DFT results

According to rev-vdW-DF2, the reaction Mo((CH3)3CN)2Cl2* + H* → Mo((CH3)3CN)2Cl* + HCl* on Mo(110) precovered with 11.4 H per nm² (cell cross-section 1.75 nm^2) (remark: this method missed its lab check on clean surfaces' barriers; the clean surface was searched harder than the layer; only an estimate, as no saddle converged; the clean surface's cell may differ in width; the clean surface's value is doubtful) has a TS energy shift, covered minus clean surface, gas-referenced of 1.72 eV. At the rev-vdW-DF2 level, Si2H6* → SiH3SiH2* + H* on Cl-precovered, Si-terminated tetragonal WSi2(112) (8.0 Cl/nm²) (cell cross-section 1.24 nm^2) (remark: this method missed its lab check on clean surfaces' barriers; the layer has a lower arrangement that the search missed; the saddle has no imaginary mode on a rigid slab; the surface itself rearranges; may include a further rebuilding of the surface; it binds differently on the clean surface) shows a TS energy shift, covered minus clean surface, gas-referenced of 0.33 eV. At the RPBE//rev-vdW-DF2 level, the reaction Rh(C2H4)2(Cp)* + O* → Rh(C2H4)2* + cyclo[CH(O)CHCHCHCH]* on Rh(111) precovered with 10.2 O per nm² (cell cross-section 1.57 nm^2) (remark: only an estimate, as no saddle converged; it binds differently on the clean surface; the clean surface's cell may differ in width; the clean surface's value is doubtful) shows a TS energy shift, covered minus clean surface, gas-referenced of 1.36 eV. According to RPBE//rev-vdW-DF2, the reaction Ni(EtCp)2* → Ni(cyclo[C(CHCH3)CHCHCHCH])(EtCp)* + H* on Al/Ni-terminated NiAl(110) precovered with 21.9 Ni per nm² (cell cross-section 1.64 nm^2) (remark: the program warned about an electronic state; it binds differently on the clean surface) has a TS energy shift, covered minus clean surface, gas-referenced of -1.15 eV. According to optB88-vdW//rev-vdW-DF2, the reaction Ni(CH2CHCH2)(Cp)* → Ni(CH2CCH2)(Cp)* + H* on Si-terminated NiSi2(111) precovered with 15.6 Ni per nm² (cell cross-section 1.15 nm^2) (remark: the same calculation in rev-vdW-DF2 missed its lab check on clean surfaces' barriers; it binds differently on the clean surface; the clean surface's value is doubtful) has a TS energy shift, covered minus clean surface, gas-referenced of -0.30 eV. According to RPBE//rev-vdW-DF2, the reaction Si2Cl6* → SiCl2SiCl3* + Cl* on Si-terminated PtSi(011) (axes b < a < c) precovered with 3.8 PF3 per nm² (cell cross-section 1.58 nm^2) (remark: the layer has a lower arrangement that the search missed; the surface itself rearranges; DFT didn't follow the whole path; it binds differently on the clean surface) has a TS energy shift, covered minus clean surface, gas-referenced of 1.91 eV. At the RPBE//rev-vdW-DF2 level, the reaction ScCp2Cl* → Sc(cyclo[CCHCHCHCH])CpCl* + H* on Al/Sc-terminated Al3Sc(111) precovered with 5.4 C2H5 per nm² (cell cross-section 2.03 nm^2) (remark: the barrier may be too high, as the path starts above the reactants' lowest state; it binds differently on the clean surface) shows a TS energy shift, covered minus clean surface, gas-referenced of 2.90 eV. According to r²SCAN+rVV10//rev-vdW-DF2, SiH2Cl2* dissociation to SiH2Cl* + Cl* on the (111) face of Si-terminated CoSi2 carrying 1.8 PF3 per nm² (cell cross-section 1.12 nm^2) (remark: the same calculation in rev-vdW-DF2 missed its lab check on clean surfaces' barriers; it binds differently on the clean surface) has a TS energy shift, covered minus clean surface, gas-referenced of -0.17 eV. According to rev-vdW-DF2, H loss from SiH3Cl* to give SiH2Cl* and H* on the Si-terminated (110) facet of Mo3Si already carrying 8.9 Si adatoms per nm² (cell cross-section 1.35 nm^2) (remark: this method missed its lab check on clean surfaces' barriers; it binds differently on the clean surface) has a TS energy shift, covered minus clean surface, gas-referenced of 1.46 eV. At the rev-vdW-DF2 level, the reaction Ru(Me-amd)(CO)* → Ru(CO)* + Me-amd* on Ru(10-15) precovered with 11.8 O per nm² (1.35 nm² cell, Me-amd: N,N'-dimethylacetamidinate) (remark: this method missed its lab check on clean surfaces' barriers; the saddle has no imaginary mode on a rigid slab; the search may have missed a lower arrangement of the layer; DFT didn't follow the whole path; it binds differently on the clean surface) shows a TS energy shift, covered minus clean surface, gas-referenced of 3.26 eV. At the rev-vdW-DF2 level, the reaction Si2Cl6* → 2 SiCl3* on Si-terminated tetragonal MoSi2(112) precovered with 16.9 Si per nm² (cell cross-section 1.24 nm^2) (remark: this method missed its lab check on clean surfaces' barriers; the layer has a lower arrangement that the search missed; the surface itself rearranges; counts from the reactant's rearranged layer; a lower path, on which other bonds change too, may exist; the clean surface's value is doubtful; DFT didn't follow the whole path) shows a TS energy shift, covered minus clean surface, gas-referenced of 0.16 eV. According to rev-vdW-DF2, CoH(PF3)4* dissociation to Co(PF3)4* and H* on the Co/Si-terminated CoSi(100) surface at a preadsorbed CH3 coverage of 5.1 nm⁻² (cell cross-section 1.56 nm^2) (remark: this method missed its lab check on clean surfaces' barriers; the barrier may be too high, as the path starts above the reactants' lowest state; the clean surface's value is doubtful) has a TS energy shift, covered minus clean surface, gas-referenced of 0.66 eV. According to RPBE//rev-vdW-DF2, the reaction CH3OH* → CH3* + OH* on Ir(111) precovered with 2.5 Me-amd per nm² (1.61 nm² cell, Me-amd: N,N'-dimethylacetamidinate) (remark: a lower path, on which other bonds change too, may exist; it binds differently on the clean surface; the clean surface's cell may differ in width) has a TS energy shift, covered minus clean surface, gas-referenced of 0.06 eV. According to rev-vdW-DF2, the reaction Al(CH3)3* → Al(CH3)2* + CH3* on Al-terminated γ-TiAl(110) precovered with 4.4 N(CH3)2 per nm² (cell cross-section 1.37 nm^2) (remark: this method missed its lab check on clean surfaces' barriers; the saddle has no imaginary mode on a rigid slab; the layer rearranges into a higher form than its reference, and a lower one may exist; it binds differently on the clean surface) has a TS energy shift, covered minus clean surface, gas-referenced of 1.93 eV. At the r²SCAN+rVV10//rev-vdW-DF2 level, AlH(CH3)2(a) → AlH(CH3)(a) + CH3(a) on Al-terminated Al3Ta(110) with 8.6 adsorbed CH3 per nm² (cell cross-section 1.4 nm^2) (remark: the same calculation in rev-vdW-DF2 missed its lab check on clean surfaces' barriers; the layer has a lower arrangement that the search missed; the surface itself rearranges; the layer rearranges into a higher form than its reference, and a lower one may exist; only an estimate, as no saddle converged; a reactant or product has no intact minimum; it binds differently on the clean surface) shows a TS energy shift, covered minus clean surface, gas-referenced of 1.28 eV. According to optB88-vdW//rev-vdW-DF2, the reaction Ru(C6H6)(chd)* → Ru(cyclo[CCHCHCHCHCH])(chd)* + H* on Al-terminated RuAl(100) precovered with 16.1 H per nm² (1.61 nm² cell, chd: 1,3-cyclohexadiene) (remark: the same calculation in rev-vdW-DF2 missed its lab check on clean surfaces' barriers; the barrier may be too high, as the path starts above the reactants' lowest state; it binds differently on the clean surface) has a TS energy shift, covered minus clean surface, gas-referenced of -0.38 eV. According to rev-vdW-DF2, the reaction Ni(CH2CHCH2)(Cp)* → Ni(CH2CHCH)(Cp)* + H* on Ni/Si-terminated NiSi(111) precovered with 2.6 N(CH3)2 per nm² (1.16 nm² cell) (remark: this method missed its lab check on clean surfaces' barriers; the layer rearranges into a higher form than its reference, and a lower one may exist; the barrier may be too low, as DFT didn't follow the whole path; it binds differently on the clean surface) has a TS energy shift, covered minus clean surface, gas-referenced of 0.63 eV. According to optB88-vdW//rev-vdW-DF2, NbBr5* dissociation to NbBr4* + Br* on the (10-12) face of Si-terminated NbSi2 carrying 6.5 CH3 per nm² (cell cross-section 1.53 nm^2) (remark: the same calculation in rev-vdW-DF2 missed its lab check on clean surfaces' barriers; the barrier may be far too high, as the path may not begin at the reactant's lowest pose; the surface itself rearranges; the layer rearranges into a higher form than its reference, and a lower one may exist; may include a further rebuilding of the surface; only an estimate, as no saddle converged; it binds differently on the clean surface) has a TS energy shift, covered minus clean surface, gas-referenced of 2.52 eV. At the optB88-vdW//rev-vdW-DF2 level, dissociation of adsorbed SiH3Cl into SiH3* and Cl* on the Ru/Si-terminated (110) surface of CsCl-type RuSi at a F precoverage of 12.3 nm⁻² (cell cross-section 0.97 nm^2) (remark: the same calculation in rev-vdW-DF2 missed its lab check on clean surfaces' barriers; the layer has a lower arrangement that the search missed; the barrier may be far too high, as the path may not begin at the reactant's lowest pose; the surface itself rearranges; counts from the reactant's rearranged layer; the top may be too high, as its layer is in a higher form than the reactant's; may include a further rebuilding of the surface; only an estimate, as no saddle converged; it binds differently on the clean surface) shows a TS energy shift, covered minus clean surface, gas-referenced of 1.72 eV.